DFT results

an antiparallel bilayer of MgBr2 on GaSe in AbbA AcB stacking, sites lettered from the bottom, anions in capitals, strained to a common lattice by r2SCAN+rVV10 (remark: not checked against measurements) → energy relative to AbbA BaC stacking 55.56 meV per unit cell, interlayer spacing between the facing atomic planes 3.935 Å, electrostatic potential step (vacuum above minus below) 33.7 mV
bilayer of SnSSe (Se-Sn-S from the bottom) on GaSe with its upper layer shifted 5/12 of the cell's long diagonal from AbbA AcB stacking, sites lettered bottom to top, anions in capitals, strained to a common lattice, AbbA BaC at 1/3 by r2SCAN+rVV10 (remark: not checked against measurements) → energy relative to AbbA BaC stacking 8.22 meV per unit cell, interlayer spacing between the facing atomic planes 3.318 Å, electrostatic potential step (vacuum above minus below) -352.1 mV
vertically stacked bilayer of PtSSe over GaS (PtSSe ordered S-Pt-Se from below) in AbbA AcB stacking, stacking written from the bottom layer up, anion sites capitalized, lattice mismatch fully accommodated by strain by rev-vdW-DF2 (remark: not checked against measurements; sensitive to the choice of valence shells) → energy relative to AbbA BaC stacking 73.19 meV per unit cell, interlayer spacing between the facing atomic planes 3.667 Å